Simulation summary

BiSbOS2 (Cmc21) by mBJ → CBM effective mass 0.46 m_0
Pb4SSe3 (P21/m) by r2SCAN (remark: doubtful) → CBM effective mass 0.16 m_0
LiLuSTe (P3m1) by TASK (remark: doubtful) → CBM effective mass 0.78 m_0
Si3Ge2Sn (Cm) by rSCAN → CBM effective mass 0.22 m_0
HfZr2TiS2O6 (C2) by SCAN (remark: doubtful) → CBM effective mass 5.42 m_0
KPb2C2O6F (P63/mmc), 2D sheet, 1 ML by HSE06+D3 → CBM effective mass 1.41 m_0
Hg2Al3GaSe4 (Cm) by LDA (remark: doubtful) → CBM effective mass 0.24 m_0
PbGeI4 (C2/m), 2D sheet, thickness of 3 layers by rVV10 → CBM effective mass 0.24 m_0